First-principles data

formula; symmetry; system; functional; remark; result
TiNbFe4; #186; -; PBEsol; doubtful; "near-Fermi-level density of states (DOS, window half-width ≈ 0.4 eV) 1.213 states/eV per atom; spin polarisation in the vicinity of the Fermi level -1.87 %; largest atomic spin magnetic moment 0.803 μ_B"
TaNbN2; P-6m2; neutral Ta-on-Nb antisite, 36-atom cell; PBE; -; near-Fermi-level density of states (DOS, window half-width ≈ 0.4 eV) 0.083 states/eV per atom